{"formula": "clean (100) facet of the cubic polymorph of TaN (distorted structure)", "case": "surface Ta atom (bonded to 5 N, and to N of the adsorbate; 0.5 Å below the adsorbate-free surface's top heavy atom) beside reacted SiMe3(NMe2) (split into C3H9Si (on N) and C2H6N (on Ta)), coverage 0.65 per nm²", "xc": "r²SCAN+rVV10", "remark": "the thin slab distorts; the surface is metastable, as it has a lower form; other products may be lower", "minimum Ta–N bond length [angstrom]": 2.23, "longest Ta–N bond [angstrom]": 2.38, "distance from surface Ta to the bonded N atom of the adsorbate [angstrom]": 2.12}
{"formula": "AlCl₃ on hydroxylated α-Al₂O₃(0001) (5.1 terminal OH, 5.1 bridging OH per nm²)", "case": "coverage 0.73 per nm², intact", "xc": "ωB97M-V//r²SCAN+rVV10", "remark": "not checked against measurements; a bond of the surface opens", "adsorption energy E_ads, with ½ E(Al₂Cl₆) as the adsorbate reference [eV]": -1.95}
{"formula": "Ni in place of one Al atom 4.2 Å below the Al/Ni-terminated NiAl(110) surface", "xc": "BEEF-vdW on rescaled rev-vdW-DF2 geometries", "remark": "the same calculation in rev-vdW-DF2 missed its lab check on pure metals", "substitution energy E_sub (Ni from FM bulk Ni, Al to bulk Al) [eV]": 1.08}
{"formula": "InGaZnO₄ glass", "case": "one H2O molecule, at one cell's lowest site, centred 2.07 Å from the nearest atom of the undisturbed glass, closest contact H to O 1.62 Å", "xc": "PBE0-D3(BJ) on r²SCAN+rVV10 geometries", "remark": "not checked against measurements; a learned potential made the glass; for the intact gas, which may also react with the glass", "binding energy of the dissolved species in the host (free gas as zero, negative if bound) [eV]": -0.82}
{"formula": "AlN", "sg": "P63mc", "case": "ordered alloy with Sc on 1 of 6 Al sites, wurtzite structure, neutral Al5ScN6 cell of symmetry P31m", "xc": "PBEsol", "lattice constant a_avg expressed for the parent unit cell [angstrom]": 3.189, "mean c lattice constant per host cell [angstrom]": 4.995}
{"formula": "gaseous WH2F", "case": "name: fluorodihydridotungsten", "xc": "ωB97M-V//ωB97X-D3(BJ)", "E(cation//cation) − E(cation//neutral) [eV]": -0.22, "ΔE_relax (anion, neutral geometry → anion geometry) [eV]": -0.45}
{"formula": "the gas-phase dissociation TaCl2(OMe) → TaCl(OMe) + Cl", "xc": "B2GP-PLYP-D3(BJ)//ωB97X-D3(BJ)", "remark": "not checked against measurements; a ground state's spin is unsure", "bond cleavage energy at 0 K [eV]": 4.75}
{"formula": "Si-I", "case": "substitutional Fe impurity (Fe_Si), charge -1, spin 5/2, about Td symmetry, nucleus: Si with 4 Si at 2.34 to 2.36 Å, 3.86 Å from the atom with the most spin, mean of 12 alike", "xc": "PBEsol on HSE06 geometries", "remark": "not a gapped ground state in this method", "net unpaired spin inside the atomic Voronoi polyhedron [electrons]": 0.037}
{"formula": "Ti", "sg": "P6₃/mmc", "case": "Mo diffusing by the vacancy mechanism, on Ti's site, paired with a vacancy of Ti", "xc": "r2SCAN", "local magnetic moment on Mo in the most stable configuration [Bohr magnetons]": 0.0, "defect-induced volume change upon relaxation, lowest-energy state [Å3]": -9.4, "nearest molybdenum-titanium separation in the lowest-energy state [angstrom]": 2.72}
{"formula": "substitutional W atom in the top layer of Pt(111)", "xc": "RPBE on rescaled rev-vdW-DF2 geometries", "remark": "the same calculation in rev-vdW-DF2 missed its lab check on pure metals; reference state: run without spin, though it may be magnetic", "segregation energy relative to the equivalent site 4.6 Å below the surface (negative if this site is favored) [eV]": 1.13}
{"formula": "gas-phase reaction W(NtBu)2(NMe2)2 + H2O → W(NtBu)2(NMe2)(OH) + HNMe2", "xc": "PBE0-D3(BJ)", "magnitude of the imaginary vibrational frequency at the first-order saddle point [cm-1]": 786, "interatomic distance between oxygen and hydrogen in the transition state, for the bond that breaks [angstrom]": 1.143, "interatomic distance between tungsten and nitrogen in the transition state, for the bond that breaks [angstrom]": 2.169, "N-H distance of the forming bond at the TS [angstrom]": 1.354, "W-O distance of the forming bond at the TS [angstrom]": 2.281}
{"formula": "SrZrO₃ perovskite", "case": "(001) film at -1% biaxial strain, space group P21/m, pseudocubic axes a ≤ b, single domain at 0 K and fixed strain", "xc": "PBEsol", "remark": "not checked against measurements", "out-of-plane dielectric constant between fields of ±1 MV/cm": 39.8, "induced OOP polarization at a bias field of 1 MV/cm [μC/cm²]": 3.43, "energy density ∫E dP on charging to 1 MV/cm along the surface normal [J/cm³]": 1.71}